Within r²SCAN, Pd7InBi2Te2 (I4/mmm) is found to have an occupation n_6s per Bi atom of 1.8, an E_F-referenced center of mass of the occupied Bi 6s partial DOS of -11.25 eV, an occupation n_6p per Bi atom of 3.1, an E_F-referenced center of mass of the occupied Bi 6p partial DOS of -3.03 eV, an occupation n_5s per Te atom of 1.8 and an E_F-referenced center of mass of the occupied Te 5s partial DOS of -11.62 eV.
Within r²SCAN, La2Ni4ZnGe3 (P-4m2) is found to have an occupation n_5d per La atom of 2.3, an E_F-referenced center of mass of the occupied La 5d partial DOS of -2.73 eV, an occupation n_4f per La atom of 0.2, an E_F-referenced center of mass of the occupied La 4f partial DOS of -1.82 eV, an occupation n_3d per Ni atom of 8.9 and an E_F-referenced center of mass of the occupied Ni 3d partial DOS of -1.88 eV.
the Sc-Ag-Sn compound ScAgSn (F-43m) was studied in r²SCAN, where its occupation n_5p per Sn atom equals 3.4 and its E_F-referenced center of mass of the occupied Sn 5p partial DOS equals -2.54 eV.
Tl4SnSe3 (thallium tin selenide) (I4/mcm) was studied in r2SCAN+rVV10, where its occupation n_6s per Tl atom equals 1.7, its E_F-referenced center of mass of the occupied Tl 6s partial DOS equals -5.20 eV, its occupation n_6p per Tl atom equals 1.2, its occupation n_5s per Sn atom equals 1.8, its E_F-referenced center of mass of the occupied Sn 5s partial DOS equals -6.28 eV and its occupation n_5p per Sn atom equals 1.6.
LaCuNb2O7Cl (Pbam) was studied in r2SCAN+U, where its occupation n_4d per Nb atom equals 2.5, its occupied Nb 4d band centre relative to the VBM equals -4.12 eV, its occupation n_2p per O atom equals 4.8, its occupied O 2p band centre relative to the VBM equals -2.70 eV, its occupation n_3p per Cl atom equals 5.6 and its occupied Cl 3p band centre relative to the VBM equals -1.57 eV.
Within r²SCAN, TiTa2Ge2 (titanium tantalum germanide) (P4/mbm) is found to have an occupation n_4p per Ge atom of 3.0 and an E_F-referenced center of mass of the occupied Ge 4p partial DOS of -4.38 eV.
Ca2NiCoN2 (calcium nickel cobalt nitride) (P42/mnm) was studied in r²SCAN, where its occupation n_3d per Ni atom equals 8.7, its E_F-referenced center of mass of the occupied Ni 3d partial DOS equals -2.06 eV, its occupation n_3d per Co atom equals 7.7, its E_F-referenced center of mass of the occupied Co 3d partial DOS equals -2.14 eV, its occupation n_2p per N atom equals 4.5 and its E_F-referenced center of mass of the occupied N 2p partial DOS equals -4.24 eV.
Within r²SCAN, Sr2AgAl4Si3 (strontium silver aluminum silicide) (P-4m2) is found to have an occupation n_4d per Ag atom of 9.8, an E_F-referenced center of mass of the occupied Ag 4d partial DOS of -5.88 eV, an occupation n_3p per Al atom of 2.3, an E_F-referenced center of mass of the occupied Al 3p partial DOS of -4.09 eV, an occupation n_3p per Si atom of 3.2 and an E_F-referenced center of mass of the occupied Si 3p partial DOS of -3.80 eV.
Ca3Pd2Sb4 (calcium palladium antimonide) (C2/m) was studied in r2SCAN+rVV10, where its occupation n_4d per Pd atom equals 9.5, its E_F-referenced center of mass of the occupied Pd 4d partial DOS equals -3.28 eV, its occupation n_5s per Sb atom equals 1.7, its E_F-referenced center of mass of the occupied Sb 5s partial DOS equals -9.70 eV, its occupation n_5p per Sb atom equals 4.0 and its E_F-referenced center of mass of the occupied Sb 5p partial DOS equals -3.12 eV.
Within r2SCAN+rVV10, PrLuSe3 (praseodymium lutetium selenide) (Cmcm) is found to have an occupation n_5d per Pr atom of 1.8, an occupation n_5d per Lu atom of 1.9, an occupation n_4f per Lu atom of 14, an occupied Lu 4f band centre relative to the VBM of -4.66 eV, an occupation n_4p per Se atom of 4.7 and an occupied Se 4p band centre relative to the VBM of -2.42 eV.
Within r²SCAN, the Nb-V-Rh compound NbVRh6 (P4/mmm) is found to have an occupation n_4d per Nb atom of 4.0, an E_F-referenced center of mass of the occupied Nb 4d partial DOS of -3.33 eV, an occupation n_3d per V atom of 3.7, an E_F-referenced center of mass of the occupied V 3d partial DOS of -2.43 eV, an occupation n_4d per Rh atom of 8.2 and an E_F-referenced center of mass of the occupied Rh 4d partial DOS of -3.14 eV.
the Ti-Pd-In compound Ti3PdIn4 (P4/mmm) was studied in r²SCAN, where its occupation n_5p per In atom equals 2.4 and its E_F-referenced center of mass of the occupied In 5p partial DOS equals -3.24 eV.